Calculated properties

crystal & symmetry & system & method & mean electron effective mass [electron masses] \\
\hline
3R-WS2 & R3m & - & PBE+D3(BJ) & 0.53 \\
ordered In$_{0.75}$Al$_{0.25}$P & Pm & - & rev-vdW-DF2 & 0.10 \\
LaOBiTe$_{2}$ & P4/nmm & - & LDA & 0.21 \\
ordered Ga$_{1.5}$Al$_{0.5}$O$_{3}$ & R3 & biaxially strained by -1% in the (0001) plane & LDA & 0.29 \\